Simulation summary

Task: estimate the B3LYP-D4/C-PCM result for the aqueous oxidation of the Si-Si bond of SiH2(SiH3)-SiH3 (a cluster model of silicon) by HO2⁻ (2 further explicit waters, etchant at 1 mol/L, multistep oxidation) (remark: this method missed its lab check).
Answer: Gibbs energy change at 25 °C on going from the structure at the foot of the ωB97M-V barrier to the one at its top 61.8 kJ mol⁻¹

Task: estimate the harmonic transition-state theory on optB88-vdW//rev-vdW-DF2 result for the formation of SiHCl$_{2}$* and Cl* from SiHCl$_{3}$* on the Ni/Si-terminated NiSi(111) slab with Ni preadsorbed at an areal density of 7.8 nm⁻² (1.16 nm² cell) (remark: the same calculation in rev-vdW-DF2 missed its lab check on clean surfaces' barriers; an adsorbed state may be short-lived; it may split as it lands; only an estimate, as no saddle converged).
Answer: log10 of the forward rate constant in s⁻¹ at 200 °C 10.4, log10 of the forward rate constant in s⁻¹ at 300 °C 10.8 and log10 of the forward rate constant in s⁻¹ at 400 °C 11.0